First-principles data

Crystal	Symmetry	Functional	Calculated blueshift of the optical absorption onset from the electronic band gap [eV]	Optical anisotropy Δn (589 nm)	Refractive index n (λ = 589 nm)
Ca2AgO3	Aem2	an independent-particle absorption spectrum (r2SCAN, shifted to HSE06's gap)	0.03	2.173	1.71